DFT results

The fluorine–hydrogen complex (F_i–H_i) in monoclinic hafnium(IV) oxide in #14 (net spin moment: 1 μB for charge -1, 0 μB for charge -2, metastable defect configuration for charge -1) was studied in DD-r2SCAN (remark: one charge is never the lowest (negative U); the pair isn't bound at some charges; such values missed their lab check), where its vertical emission energy for radiative electron capture at charge state -1 equals 1.12 eV and its vertical photoionisation energy for electron release from charge state -2 equals 5.04 eV.